Simulation summary

reaction Ru(cymene)(chd)* + O* → Ru(cyclo[C(C(CH3)2)CHCHC(CH3)CHCH])(chd)* + OH* on Ru(0001), chd: 1,3-cyclohexadiene, cymene: p-cymene; harmonic transition-state theory on RPBE//rev-vdW-DF2; log10 of the forward rate coefficient in s⁻¹ per surface site at 200 °C, for unit coverages of the reactants: -3.0; log10 of the forward rate coefficient in s⁻¹ per surface site at 300 °C, for unit coverages of the reactants: -0.2; log10 of the forward rate coefficient in s⁻¹ per surface site at 400 °C, for unit coverages of the reactants: 1.8
amorphous InGaZnO₄ (a-InGaZnO₄), O atom (neighbours Ga at 1.97 Å (which has 5 O), In at 2.06 Å (5 O), Ga at 2.17 Å (5 O), In at 2.22 Å (6 O)), quenched, defect-free, sample ID 8, 1 eV broadening applied, energy calibrant: measured ZnO peak; LAK with a full core hole on r2SCAN geometries (remark: such values missed their lab check; a learned potential made the glass); oxygen K-edge XAS onset (0.25 Mb cross-section threshold): 532.07 eV; E_centroid (O K-edge XAS, 528–548 eV): 538.69 eV; O K-edge NEXAFS peak position (1st of 3): 534.3 eV; hν at the 2nd of 3 O K-edge absorption maxima: 537.2 eV; oxygen K-edge NEXAFS peak position (3rd peak out of 3): 541.9 eV
free-standing ZrO₂ slab (parent phase: polar orthorhombic Pca21, orientation: (111), cation layers: 5), polar axis along c, 6 H₂O adsorbed on each surface per 46 Å² cell; r2SCAN+rVV10 (remark: not checked against measurements); cation interlayer relaxation Δd_1,2 vs. bulk (counted from the P+ surface): 0.9 %; cation interlayer relaxation Δd_2,3 vs. bulk (counted from the P+ surface): 0.7 %; cation interlayer relaxation Δd_3,4 vs. bulk (counted from the P+ surface): 0.6 %; cation interlayer relaxation Δd_4,5 vs. bulk (counted from the P+ surface): 0.3 %
wurtzite Al₀.₇₅Sc₀.₂₅N with 4.17% of the anions replaced by P, zero stress, one Al₃₆Sc₁₂P₂N₄₆ special quasirandom structure (SQS), single-domain; r2SCAN+rVV10 (remark: not checked against measurements); stiffness coefficient C11: 318 GPa; stiffness coefficient C12: 146 GPa; stiffness coefficient C13: 119 GPa; stiffness coefficient C33: 263 GPa; stiffness coefficient C44: 99 GPa
gaseous RuHF, name: fluorohydridoruthenium; B2GP-PLYP-D3(BJ)//ωB97X-D3(BJ) (remark: not checked against measurements; a ground state's spin is unsure; spin-contaminated); ionisation energy (vertical): 10.04 eV
Rh vacancy on Si-terminated B20 RhSi(110), lowest-energy termination, no surface reconstruction; DFT (r2SCAN) (remark: not checked against measurements; a lower path may exist); Vineyard attempt frequency along [001]: 31 THz; ν_imag at the saddle point (magnitude), along [001]: 3.2 THz
reaction Al(C2H5)(EtCp)* → Al(C2H5)* + (EtCp)* on Al/Ir-terminated IrAl(110); harmonic transition-state theory on rev-vdW-DF2 (remark: this method missed its lab check on barriers); 200 °C forward rate constant, log10(k/s⁻¹): 9.4; 300 °C forward rate constant, log10(k/s⁻¹): 10.2; 400 °C forward rate constant, log10(k/s⁻¹): 10.7; log10 of the reverse rate constant in s⁻¹ at 300 °C, per site at unit coverages: 8.6
Ni₃Si₂ (space group #63); optB88-vdW//rev-vdW-DF2; ΔfH at T = 298 K within the harmonic approximation: -0.431 eV/atom
amorphous phase of In-Ga-Zn-O with 1:2:1 cation stoichiometry, O atom (neighbours Ga at 1.96 Å (which has 5 O), In at 2.07 Å (5 O), In at 2.12 Å (6 O); 3.97 Å from the defect) at an O vacancy (charge 0; the missing O was bonded to 2 Ga and 1 Zn; nearest metals Zn at 1.6 Å, Ga at 1.6 Å, Ga at 1.6 Å, Ga at 3.1 Å and Ga at 3.3 Å); r2SCAN ΔSCF (remark: not checked against measurements; a learned potential made the glass); O 1s chemical shift in binding energy, referenced to the average of all O sites in the defect-free film: -0.84 eV
electron-impact ion-pair formation from gas-phase GaF₂Br giving GaF₂⁺ and Br⁻; CCSD(T)//ωB97X-D3(BJ) (remark: not checked against measurements); Eth (thermochemical, 0 K): 9.57 eV
addition reaction MoO₂I₂ + H₂ → Mo(OH)₂I₂ in the gas phase; transition-state theory with Eckart tunneling on CCSD(T)//ωB97X-D3(BJ) (remark: not checked against measurements; needs a change of spin, so may be far slower; may be far slower at low pressure; a path in another spin may be far faster; its basis overbinds saddles with such heavy atoms, so the barrier is probably too low); log10 of the high-pressure-limit rate constant (cm³ molecule⁻¹ s⁻¹) for the singlet pathway at 100 °C: -40.0; log10 of the high-pressure-limit rate constant (cm³ molecule⁻¹ s⁻¹) for the singlet pathway at 200 °C: -35.2; log10 of the high-pressure-limit rate constant (cm³ molecule⁻¹ s⁻¹) for the singlet pathway at 300 °C: -31.5; log10 of the high-pressure-limit rate constant (cm³ molecule⁻¹ s⁻¹) for the singlet pathway at 400 °C: -28.7
7 atomic planes of B1 TaN(111), Ta-terminated, between MnP-type NiSi(010) electrodes, written from the bottom layer up, lattice-matched with 3:10:3 surface cells, strains up to 2.3%, close-packed rows misoriented by 7° at the lower interface and 7° at the upper; DFT (r2SCAN) (remark: an idealized interface; a lower structure may exist); net Bader charge per unit area of the lower NiSi: -5.4 e/nm²; areal Bader charge density of the TaN: 10.9 e/nm²; net Bader charge per unit area of the upper NiSi: -5.4 e/nm²
appearance of Br⁺ from gaseous ZrOBr under electron impact (co-products: ZrO + 2 e⁻); B2GP-PLYP-D3(BJ)//ωB97X-D3(BJ) (remark: not checked against measurements; a ground state's spin is unsure); Eth (thermochemical, 0 K): 15.91 eV
N dangling-bond defect (Ga2Al back-bonded) in the near-interface region of the Al₂O₃/Al₀.₂₅Ga₀.₇₅N(0001) stack, 1.3 Å from the Al₂O₃/N-face Al₀.₂₅Ga₀.₇₅N(0001̄) interface (interface 2), on the Al₀.₂₅Ga₀.₇₅N side; DFT (r2SCAN) (remark: one site in one model; shallow levels aren't counted); equilibrium trap charge state with the Fermi level at Ev of Al₀.₂₅Ga₀.₇₅N: 0.00 e; stable charge state at the CBM of Al₀.₂₅Ga₀.₇₅N: -1 e
adsorbed cyclo-CCH(O)CHCCHCH on the (110) surface of tungsten; r2SCAN+rVV10//rev-vdW-DF2 (remark: the same calculation in rev-vdW-DF2 missed its lab check); energy of formation from H₂O(g), CH₄(g) and H₂(g): 5.52 eV
gas-phase reaction SiMe3(nPr) → SiHMe3 + propene; transition-state theory on CCSD(T)//PBE0-D3(BJ) (remark: not checked against measurements); log10 k∞ (s⁻¹) at 200 °C: -27.0; log10 k∞ (s⁻¹) at 300 °C: -19.9; log10 k∞ (s⁻¹) at 400 °C: -14.9
substitutional Cu on the N site (Cu_N) in freestanding monolayer h-BN; dielectric-dependent range-separated hybrid r2SCAN (remark: the conduction band edge is a weakly bound state; such values missed their lab check); (+2/+1) double donor level below the conduction band: 7.23 eV; (+1/0) donor level below the conduction band: 4.87 eV; (0/−1) acceptor level below the conduction band: 1.46 eV
interstitial Si atom located within the sheet of suspended monolayer MoSi₂N₄; dielectric-dependent range-separated hybrid r2SCAN; favoured charge state q for EF in the middle of the gap: 0.00 e; highest thermodynamically stable charge state: 1 e; minimum stable charge state: -1 e
dissociation of adsorbed HCOO into adsorbed CO₂ and H on Cu(111); rev-vdW-DF2 (remark: not checked against measurements); reaction energy with each species adsorbed separately: 0.26 eV
Sn on In's site beside a vacancy of Se in free-standing monolayer InSe; hybrid DFT (HSE06) (remark: such values missed their lab check); (+1/0) donor level above the valence band: 1.19 eV; (+1/0) donor level below the conduction band: 1.08 eV; ε(+1/0) vs. vacuum: -5.25 eV; (0/−1) acceptor level above the valence band: 1.67 eV; (0/−1) acceptor level below the conduction band: 0.59 eV; ε(0/-1) vs. vacuum: -4.76 eV
isolated neutral Mg–Mo atom pair, state: lowest found, energy reference: free atoms; scalar-relativistic CCSD(T) (remark: not checked against measurements); V(r = 0.6 Å): 557.6 eV; V(r = 0.7 Å): 333.9 eV; V(r = 0.9 Å): 144.1 eV; V(r = 1 Å): 97.31 eV; V(r = 1.1 Å): 65.82 eV; V(r = 1.2 Å): 43.64 eV
O₃ adsorbed on Rh(111) with an O precoverage of 9.9 nm⁻², in-plane cell area 1.01 nm²; rev-vdW-DF2 (remark: the layer rearranges into a higher form than its reference, and a lower one may exist; it may split as it lands; the search may have missed a lower arrangement of the layer); Bader charge on the adsorbate (net): -0.64 e; change in work function due to adsorption: 0.22 eV; highest harmonic wavenumber of the adsorbate: 794 cm^-1
a 3-atom Au cluster on bare MgO(100), lowest form found, unreacted with the surface; DFT (PBEsol) (remark: the same calculation in r2SCAN+rVV10 missed its lab check); Eb = [n E_adatom/slab − E_cluster/slab − (n − 1) E_slab]/n: 0.95 eV; dissociation energy for loss of one atom as an isolated adatom: 0.79 eV; energy per metal atom referenced to the bulk phase of the metal: 1.61 eV; mean adsorption energy per atom relative to free atoms (positive = exothermic): 2.12 eV
second intermediate in the aqueous cleavage of the Si-N bond of Si(OSiH3)2(NH2)-NHSiH3 (a cluster model of silicon oxynitride) by HF, 3 further explicit waters, etchant at 1 mol/L, associative path; at this point: adduct; ωB97M-V/SMD//B3LYP-D4; Wiberg bond index of the Si–N bond to the leaving group: 0.68; net atomic charge of the silicon centre from intrinsic atomic orbitals: 1.79 e; IAO charge on the leaving N: -1.19 e; Wiberg index of the Si–F bond just formed: 0.47
an isolated pair of neutral Xe and Tl atoms, lowest electronic state found, classical scattering by the repulsive part of the potential, by centre-of-mass energy; scalar-relativistic r2SCAN (remark: not checked against measurements); momentum transfer cross-section σmt at a collision energy of 100 eV: 6.31 Å²; momentum transfer cross-section σmt at a collision energy of 300 eV: 4.06 Å²; momentum transfer cross-section σmt at a collision energy of 1000 eV: 2.36 Å²; momentum transfer cross-section σmt at a collision energy of 3000 eV: 1.31 Å²
Na substitutional at the W site of freestanding single-layer 2H-WSe₂; rev-vdW-DF2 (remark: such values missed their lab check); (+1/0) donor level above the valence band: -0.01 eV; (+1/0) donor level below the conduction band: 1.61 eV; ε(+1/0) vs. vacuum: -5.32 eV; (0/−1) acceptor level above the valence band: 0.81 eV; (0/−1) acceptor level below the conduction band: 0.79 eV; ε(0/-1) vs. vacuum: -4.50 eV
Rh-doped Ir(111) (one substitutional dopant, site 4.4 Å below the surface); rev-vdW-DF2 (remark: this method missed its lab check on pure metals); substitution energy E_sub (Rh on the Ir site, elemental solid reference states): -0.09 eV
AlN(10-10), with one OH on each top Al and one H on each top N, after adsorbing 8.6 HCl per nm², removal of one surface atom as NH3(g), surface area of 0.93 nm² per cell; rev-vdW-DF2//r2SCAN+rVV10 (remark: not checked against measurements; a rebuilt layer, which a real surface needn't reach; an upper bound; the starting surface has a lower form); ΔE_rem (minimum over sites found, any ligands supplied by the surface): 1.60 eV
electron-impact ion-pair formation from gas-phase AuCl₂ giving AuCl⁺ and Cl⁻; PBE0-D3(BJ)//ωB97X-D3(BJ) (remark: not checked against measurements); Eth (thermochemical, 0 K): 9.40 eV
acid dissociation [Ge(OH)₂(H₂O)] ⇌ [Ge(OH)₃]⁻ + H⁺ in water; ωB97M-V/SMD//B3LYP-D4 with 12 explicit outer waters (remark: this method missed its lab check; the method's mean absolute error on like measurements is 1.6 log units); acid ionization constant (pK_a) at 25 °C: 7.3; ΔrG° at 25 °C: 41.7 kJ mol⁻¹
NH₃/fluorinated rutile-TiO₂(110) (F_t 5.2 nm⁻², F_br 5.2 nm⁻²), adsorbed without dissociation, 0.87/nm²; HSE06-D3//r2SCAN+rVV10 (remark: not checked against measurements; depends on the slab's thickness; the surface is metastable, as it has a lower form); energy of adsorption, negative when adsorption is favorable: -0.82 eV
V_O filled by one H in amorphous Ga-Zn-O, Ga:Zn = 2:1, charge state -1, H bonded to Ga (1.56 Å), closest O 2.60 Å away from H; DFT (r2SCAN) (remark: a learned potential made the glass; this method's wavenumbers just missed their lab check); highest harmonic vibrational frequency of H: 1938 cm^-1; q_Bader(H): -0.43 e